First-principles data

Task: estimate the r²SCAN result for the Mg3Sc (111) surface in Pm-3m (t_film = 10.3 Å) (remark: doubtful: it includes the strain energy of another functional's geometry).
Answer: surface energy per unit area 0.94 J/m^2

Q: What does GGA-PBE give for Zn-site In in wurtzite zinc telluride in P63mc ((0001)-oriented, in-plane biaxial strain of +0.8%, 1 of 18 sites doped) (remark: doubtful)?
A: The net magnetic moment of the simulation cell (spin only) is 0.243 Bohr magnetons and the max. atomic spin moment ms is 0.050 Bohr magnetons.

Task: estimate the DFT-LDA result for the Hg2La (11-20) surface in P6/mmm (t_film = 5.0 Å).
Answer: workfunction 4.05 eV

Task: estimate the DFT-LDA result for a neutral Ni interstitial in Ni in Fm-3m (27-atom cell).
Answer: greatest distance moved by any host atom 0.322 Å

Task: estimate the DFT-LDA result for a neutral F interstitial defect in PtSSe in P3m1 (supercell of 24 atoms) (remark: doubtful).
Answer: net magnetic moment of the simulation cell (spin only) 0.001 Bohr magnetons and max. atomic spin moment ms 0.000 Bohr magnetons

Q: What does PBE+D2 give for Co2MoNi2V in C2?
A: The density of states within about 0.4 eV of the Fermi energy is 1.172 states/eV per atom.

Q: What does GGA-PBEsol give for the anhydrite-type ClNaO4 (001) surface (t_film = 10.7 Å)?
A: The conduction band minimum below the vacuum level is 2.08 eV.

Task: estimate the MACE-MPA-0 (machine-learned potential) result for ordered Co3NiSi1.5Ge0.5 in Pm.
Answer: formation enthalpy -0.41 eV atom⁻¹

Task: estimate the GGA-PBE result for a neutral O vacancy defect (site 2 of 5) in Hf2O16Si4SnZr in Immm (supercell of 24 atoms).
Answer: greatest distance moved by any host atom 0.265 Å

Q: What does GGA-PBEsol give for the (10-10) surface of CoMn in R-3m (3.5 Å film) (remark: doubtful)?
A: The surface energy per unit area is 3.47 J/m^2.

Task: estimate the GGA-PBEsol result for the (110) surface of PtPdAuIn in Pmm2 (4.8 Å film) (remark: doubtful: it includes the strain energy of another functional's geometry).
Answer: surface energy per unit area 1.20 J/m^2

Task: estimate the TPSS result for ordered Ta0.5Nb0.5N in P-6m2.
Answer: calculated E_gap 0.00 eV

Task: estimate the GGA-PBEsol result for RuCuAl4 in P4/mmm.
Answer: unit-cell edge length a 4.270 Å and lattice constant c 5.391 Å

Q: What does GGA-PBEsol give for Pb substituting for Ga in a sheet of AlGaTe2 (12.5% Pb)?
A: The workfunction is 4.17 eV.

Task: estimate the r²SCAN result for Cu-site Ag (site 1 of 5) in Cu9Ni in P-6m2 (11.1% Ag substitution).
Answer: density of states within about 0.4 eV of the Fermi energy 0.424 states/eV per atom, spin polarization ratio near the Fermi energy -16.50 %, net magnetic moment of the simulation cell (spin only) 0.273 Bohr magnetons and max. atomic spin moment ms 0.322 Bohr magnetons

Task: estimate the HSE result for S-site P (site 2 of 5) in ordered Mg0.2Zn0.8S in R3m (6.67% P substitution).
Answer: calculated largest energy gap near the Fermi level 1.652 eV, calculated HOMO-LUMO gap 1.066 eV, net magnetic moment of the simulation cell (spin only) 1 Bohr magnetons and max. atomic spin moment ms 0.326 Bohr magnetons